trigonal ordered Sn0.25Ge0.75 (space group P3m1, #156), (11-20) surface, 8.3 Å film, hydrogen-capped; DFT-PBEsol; electron affinity: 3.5 eV
InAlO3 (space group P63/mmc), (10-10) surface, 8.5 Å film; PBEsol+D3 (remark: doubtful: it includes the strain energy of another functional's geometry); surface energy: 1.4 J/m2